optB88-vdW//rev-vdW-DF2 run on adsorbed CHCH2CH2C on Ru(0001) (remark: the same calculation in rev-vdW-DF2 missed its lab check) finished: formation energy (against CH4(g) and H2(g)) = 2.76 eV
r2SCAN+rVV10//rev-vdW-DF2 run on N2O* dissociation to NO* + N* at the (0001) surface of cobalt (remark: not checked against measurements) finished: reaction energy (each species adsorbed separately) = -1.06 eV
RPBE//rev-vdW-DF2 run on reaction Ir(Me-amd)(CO)2* → Ir(Me-amd)(CO)* + CO* on Ir(111), Me-amd: N,N'-dimethylacetamidinate finished: activation barrier from the adsorbed reactant = 0.82 eV, energy of the transition state relative to the gas-phase reactant = -0.64 eV
DFT-r2SCAN run on amorphous indium gallium zinc oxide with an atomic ratio of In:Ga:Zn = 1:3:6, O atom (neighbours Ga at 1.86 Å (which has 4 O), Zn at 1.92 Å (3 O), Zn at 2.13 Å (4 O), In at 2.29 Å (6 O); 2.5 Å from the defect) at an O vacancy (charge +2; the missing O was bonded to 1 Ga and 3 Zn; nearest metals Zn at 2.2 Å, Ga at 2.5 Å, Zn at 2.6 Å, Zn at 2.7 Å and Zn at 3.4 Å) (remark: such values missed their lab check; a learned potential made the glass) finished: quadrupole coupling C_Q of ¹⁷O = 2.92 MHz, field-gradient asymmetry η = 0.52
transition-state theory on rev-vdW-DF2//r2SCAN+rVV10 run on bare W(110) surface, reaction Mo(cht)(CO)3 → C10H7MoO3* + H* (by C-H scission; Mo(cht)(CO)3 = tricarbonyl(cycloheptatriene)molybdenum) at a full inhibitor layer of (dimethylamino)trimethylsilane (bound by SiMe3(NMe2) → SiC5H14N* + ½ H2; 2.0 per nm²), less one molecule per cell,, 1.48 nm² surface unit cell, gas-phase pressure of 10 Pa (remark: not checked against measurements; an unconfirmed saddle; other bonds change too; with estimated vibrations) finished: Arrhenius activation energy of the reaction from the adsorbed state (250 °C) = 0.70 eV, log10 of the rate constant of the reaction from the adsorbed state in s⁻¹ (250 °C) = 6.3, log10 of the reverse rate constant in s⁻¹ (250 °C) = 4.7, log10 of the reaction probability per collision (250 °C) = 0.0
transition-state theory on optB88-vdW//r2SCAN+rVV10 (no better than guessing on published processes) run on bare W(110) versus amorphous SiO2 with 4.1 OH per nm², initial uptake of HfI4 after the inhibitor (dimethylamino)trimethylsilane (100 Pa; a layer with a one-molecule gap in each cell wherever it stays), precursor at 10 Pa (remark: r2SCAN+rVV10 missed its lab check on sticking probabilities; first steps on ideal surfaces, not a film's selectivity; one patch of a glass that a learned potential made; the reference surface relaxed to a lower form; the slab has a lower form; this approach missed its lab check on selectivity; uptake on SiO2 may be too high; uptake on W(110) may be too high) finished: log10 of the uptake rate on W(110) over that on SiO2 (150 °C) = 2.3, log10 of the uptake rate on W(110) over that on SiO2 (250 °C) = 2.8
rev-vdW-DF2 run on solid Lu(C2H12B2N)3(thf) (C2H12B2N has SMILES [BH3-][N+]([BH3-])(C)C), crystal of discrete molecules packed in P21/c, 4 f.u. in the primitive cell finished: density = 1.453 g/cm³, lattice constant along the unique axis = 10.729 Å
HSE06 (partly with r2SCAN force constants) + T-matrix and Boltzmann transport run on wurtzite AlN [P63mc], interstitial Fe, neutral, 2 unpaired electrons, averaged over directions (remark: the same calculation in r2SCAN missed its lab check; leaves out scattering by the defect's spin or reorientation) finished: threshold defect concentration (lowering the lattice thermal conductivity at 300 K by 10%) = 4.1e+18 cm⁻³, threshold defect concentration (lowering the lattice thermal conductivity at 300 K by 50%) = 6.4e+19 cm⁻³
DFT-r2SCAN run on low-density non-crystalline InGaZnO4 (mass density 5.24 g/cm³), O atom (neighbours Ga at 2.05 Å (which has 5 O), In at 2.16 Å (5 O), In at 2.21 Å (4 O), In at 2.23 Å (5 O); 2.44 Å from the defect) at an O vacancy (charge 0; the missing O was bonded to 2 In and 1 Ga; nearest metals In at 2.4 Å, In at 2.5 Å, Ga at 3.1 Å, Ga at 3.4 Å and In at 3.5 Å) (remark: such values missed their lab check; a learned potential made the glass) finished: quadrupole coupling C_Q of ¹⁷O = 1.10 MHz, field-gradient asymmetry η = 0.66
r2SCAN-D4/SMD//B3LYP-D4 with no outer waters and a literature proton hydration energy run on aqueous-phase deprotonation reaction [VF(H2O)5]²⁺ → [VF(OH)(H2O)4]⁺ + H⁺ (remark: the same calculation in ωB97M-V/SMD missed its lab check; the method's mean absolute error on like measurements is 4.0 log units) finished: pKa at 25 °C = -2.4
DFT-r2SCAN run on amorphous indium gallium zinc oxide with an atomic ratio of In:Ga:Zn = 4:2:3, O atom (bonded to 3 In and 1 Zn; 2.98 Å from the defect) at an O vacancy (charge 0; the missing O was bonded to 4 In; nearest metals In at 2.2 Å, In at 2.2 Å, In at 2.4 Å, In at 2.4 Å and In at 3.1 Å) (remark: such values missed their lab check; a learned potential made the glass) finished: quadrupole coupling C_Q of ¹⁷O = 3.32 MHz, field-gradient asymmetry η = 0.75
DFT-PBEsol run on tetragonal (P42/nmc) HfO2 with Ta on 12.5% of the cation sites and N on 6.25% of the anion sites, stress-free, one quasi-random Hf28Ta4O60N4 cell (remark: not checked against measurements; the tetragonal cell is distorted, and is tetragonal only on average) finished: theoretical band gap (counting any defect levels) = 3.25 eV
r2SCAN with HSE06 band edges run on wurtzite GaN [P63mc], interstitial As, in the growth that favours it most, with chemical potentials relative to the elements of -0.63 eV for As (remark: a lower state may be missing; not checked against measurements) finished: formation energy with Fermi level at valence band top (charge +2) = 5.85 eV, formation energy with Fermi level at valence band top (charge +1) = 6.96 eV, formation energy with Fermi level at valence band top (charge 0) = 8.81 eV, formation energy with Fermi level at valence band top (charge -1) = 11.60 eV, formation energy with Fermi level in mid gap = 8.56 eV
r2SCAN+rVV10 run on CO2/bixbyite-In2O3(111) (clean surface), adsorbed as the whole molecule, 0.56 per square nanometre finished: shortest bond from adsorbate O to surface In = 2.11 Å, shortest bond from adsorbate C to surface O = 1.43 Å, largest change in C-O bond length on adsorption = 0.143 Å
rev-vdW-DF2 run on SiH2SiH2_ads → 2 SiH2_ads on PtSi(011) (Si-term., b < a < c) (remark: not checked against measurements) finished: reaction energy (each species adsorbed separately) = 0.44 eV
DFT-r2SCAN run on gallium zinc oxide (amorphous, 5 Ga per 1 Zn), Ga atom (neighbours O at 1.88, 1.91, 2.04 and 2.07 Å; H at 1.59 Å; nearest metal Ga at 2.90 Å; 1.58 Å from the defect) at an O vacancy holding one H (charge -1; as H on metal; the missing O was bonded to 3 Ga; nearest metals Ga at 1.5 Å, Ga at 1.7 Å, Ga at 1.9 Å, Ga at 3.3 Å and Ga at 3.5 Å) (remark: such values missed their lab check; a learned potential made the glass; metals trap two of the electrons, and in HSE06 such forms are almost never as stable as charge +1) finished: quadrupole coupling C_Q of ⁷¹Ga = -23.4 MHz, field-gradient asymmetry η = 0.69